First-principles data

compound  symmetry  functional  conduction-band effective mass [m_0]
C₁₆H₁₃N₃O₂  P1̄  r2SCAN+rVV10  15.00
SnI₂  C2/m  r2SCAN+rVV10  0.42
Na5LiFe2(CO3)2(PO4)2  Pm  r2SCAN+U  9.40
TiCr₂MnSe₆  R3  r²SCAN  2.00
BaGa2Po4  I422  r2SCAN+rVV10  0.20
C₁₃H₈N₂O₅  Fdd2  r2SCAN+rVV10  3.30
Ag3Ge5P6  I-43m  r²SCAN  0.23
Ra2GdTaO6  Fm-3m  r²SCAN  0.63
ZrK₂Br₂Cl₄  C2/m  r2SCAN+rVV10  3.00
RbFeRuCl6  C2  r2SCAN+U+rVV10  12.00
NaAgCdCl4  Imma  r2SCAN+rVV10  0.36
CH₈N₃O₃P  P2₁  r2SCAN+rVV10  4.80